First-principles data

rubidium dichloroiodate (RbICl₂) [R3̄m, No. 166] by a fit to the RPA's screening (on r2SCAN's bands) => inverse screening length 1.23 Å⁻¹
Ga₄As₃SCl [Pmn2₁, No. 31] by a fit to the RPA's screening (on r2SCAN's bands) => inverse screening length 1.18 Å⁻¹
calcium silver sulfide CaAg₂S₂ [P3̄m1, No. 164] by a fit to the RPA's screening (on r2SCAN's bands) => inverse screening length 1.33 Å⁻¹
potassium cadmium phosphide KCd₄P₃ [R3̄m, No. 166] by a fit to the RPA's screening (on r2SCAN's bands) => inverse screening length 1.21 Å⁻¹